ωB97M-V//r2SCAN+rVV10 predicts that WCl5 on unpassivated GaN(10-10) (molecularly adsorbed at 1.01 per nm²) (remark: not checked against measurements; at best metastable, as a reacted form is lower in r2SCAN+rVV10) has an E_ads (negative for stable adsorption) of -4.61 eV.

harmonic transition-state theory on RPBE//rev-vdW-DF2 gives the bond-breaking step N2H4* → NH2NH* + H* on chlorine-precovered iridium (111), 7.8 Cl nm⁻² (simulation cell of 1.03 nm² in the surface plane) (remark: the layer rearranges into a higher form than its reference, and a lower one may exist; the barrier may be too high, as the path starts above the reactants' lowest state; the search may have missed a lower arrangement of the layer) a decadic logarithm of the forward rate coefficient in s⁻¹ at 200 °C of -3.3, a decadic logarithm of the forward rate coefficient in s⁻¹ at 300 °C of -0.4 and a decadic logarithm of the forward rate coefficient in s⁻¹ at 400 °C of 1.7.

harmonic transition-state theory on rev-vdW-DF2 predicts that the decomposition of SiH3Cl* to SiH2Cl* + H* over silicon-terminated TaSi2(10-12) with preadsorbed iodine (6.5 atoms/nm²) (simulation cell of 1.53 nm² in the surface plane) (remark: this method missed its lab check on clean surfaces' barriers; the surface itself rearranges; an adsorbed state may be short-lived; the barrier may be far too high, as the path may not begin at the reactant's lowest pose; the layer rearranges into a higher form than its reference, and a lower one may exist; the search may have missed a lower arrangement of the layer; getting through the layer probably has a higher barrier) has a decadic logarithm of the forward rate coefficient in s⁻¹ at 200 °C of 1.1, a decadic logarithm of the forward rate coefficient in s⁻¹ at 300 °C of 2.8, a decadic logarithm of the forward rate coefficient in s⁻¹ at 400 °C of 4.0 and a log10 of the reverse rate constant in s⁻¹ at 300 °C, per site at unit coverages of 11.8.

RPBE on rescaled r2SCAN geometries (VASP) predicts that Sn on Ag's site at the coherent twin boundary on (111) in Ag (Fm-3m) (relative to its site in the bulk) (remark: not checked against measurements) has a segregation energy in a hexagonally stacked layer 0.0 Å from the fault centre of -0.018 eV and a site energy ΔE in a cubic (ABC) stacking environment, 2.4 Å from the central plane of the planar defect of -0.004 eV.

DFT-PBEsol gives the band of the rock of CH3 bonded to N (the highest in wavenumber of 3 such; one mode per cell) at the reacting site before the step NMe2* + H* → HNMe2 (earlier: HNMe2 dissociates at a bond to H) on Rh(111) (clean) (lateral cell size 1.0 nm²) (remark: such values missed their lab check in r2SCAN+rVV10) a harmonic frequency of 1151 cm⁻¹.

r2SCAN+rVV10 gives SiH3(NiPr2) on an a-HfO2 slab with a surface density of 6.7 F per nm² (molecularly adsorbed at 0.84 per nm²) (remark: one small patch, and a learned potential made the glass; the surface is metastable, as it has a lower form) an adsorbate charge state from Bader charge analysis (net charge, electron gain negative) of 0.10 e and an adsorption-induced change in vacuum level, ΔE_vac of -0.85 eV.

LAK on r2SCAN geometries gives a Zn atom (neighbours O at 1.95, 1.97 and 1.97 Å; nearest metal Zn at 2.72 Å; 2.11 Å from the defect) at an O vacancy (charge +1; the missing O was bonded to 4 Zn; nearest metals Zn at 1.8 Å, Zn at 2.1 Å, Zn at 3.1 Å, Zn at 3.2 Å and In at 3.4 Å) in non-crystalline In–Ga–Zn oxide with [In]:[Ga]:[Zn] = 1:1:4 (remark: a learned potential made the glass; it may ionize in a larger cell; this form is never the stable one in HSE06) a local s spin magnetization inside the PAW sphere of 0.057 electrons, an atomic p spin population (PAW sphere) of 0.052 electrons and a d-orbital spin population in the atom's PAW sphere of 0.002 electrons.

PBEsol ΔSCF on r2SCAN+rVV10 geometries gives a Cl atom (bonded to Cu of the surface) of reacted SiH2Cl2 (split into ClH2Si (on Cu and O) and Cl (on Cu)) on bare Cu2O(111) (coverage 0.81 per nm²) (remark: not checked against measurements; another termination may be more stable; the surface is metastable, as it has a lower form; includes a rearrangement of the slab; other products may be lower) a Cl 2p3/2 core-level shift (CLS) from the line of Cl bound to Si in gas-phase SiH2Cl2 of -3.02 eV.

PW6B95-D3(BJ)//ωB97X-D3(BJ) gives the gas-phase formation of SiBr2(NH2)2 and HBr from SiBr3NH2 and NH3 by protonolysis an enthalpy change of the reaction at 298 K of 10.6 kJ mol⁻¹.

RPBE//rev-vdW-DF2 gives Ru(CH2CHCHCH2)(CO)3(g) + 4 HCHO(g) → Ru(s) + 2 C2H2(g) + 7 CO(g) + 5 H2(g) (remark: this method missed its lab check, putting depositions too far uphill) a ΔE_elec of reaction of 7.84 eV, a ΔrG at 200 °C, pi = 1 bar for every gas of 0.75 eV, a ΔrG at 300 °C, pi = 1 bar for every gas of -0.48 eV and a ΔrG at 400 °C, pi = 1 bar for every gas of -1.71 eV.

r2SCAN+rVV10 predicts that perovskite-phase SrZrO3 with 1 nitrogen and 1 fluorine co-substituted for oxygen in every 8 formula units (stress-free P1 structure, lowest-energy arrangement identified) (remark: not checked against measurements) has a mean bond distance around Sr of 2.673 Å, a shortest bond distance involving strontium of 2.481 Å, a Sr-site ECoN of 7.8, a maximum Sr displacement from the ideal position of 0.23 Å, a mean bond distance around Zr of 2.098 Å and a shortest bond distance involving zirconium of 1.979 Å.

HSE06 on r2SCAN geometries gives an O atom (bonded to 3 Ga; 2.72 Å from the defect) at an O vacancy holding two H (charge 0; as two H on metals; the missing O was bonded to 3 Ga; nearest metals Ga at 1.8 Å, Ga at 1.9 Å, Ga at 2.0 Å, Ga at 2.8 Å and Ga at 3.2 Å) in amorphous Ga2O3 (remark: such values missed their lab check; a learned potential made the glass) a ¹⁷O NMR quadrupolar coupling parameter C_Q of 3.18 MHz.